First-principles data

amorphous SiO2 with 4.1 OH per nm², reaction O-H* + O-Si(OEt)3* → (O)2Si(OEt)2* + EtOH (later ligand exchange; following O-H* + Si(OEt)4 → O-Si(OEt)3* + EtOH; the grafted Si is bonded to one O of the surface), 1.45 nm² cell / transition-state theory on HSE06-D3(BJ)//r2SCAN+rVV10 (remark: r2SCAN+rVV10 missed its lab check on barriers; one patch of a glass that a learned potential made) / log10 of the rate constant of crossing the barrier in s⁻¹ (100 °C): -4.0 / log10 of the rate constant of crossing the barrier in s⁻¹ (200 °C): -0.7 / log10 of the rate constant of crossing the barrier in s⁻¹ (300 °C): 1.4 / log10 of the rate constant of crossing the barrier in s⁻¹ (400 °C): 3.0